CdMgSn [#129] by rVV10 => volume 25 Å³ per atom
Co5Al4Ge [#123], +1% uniaxial strain along [001] by DFT (PBEsol) => volume 11 Å³ per atom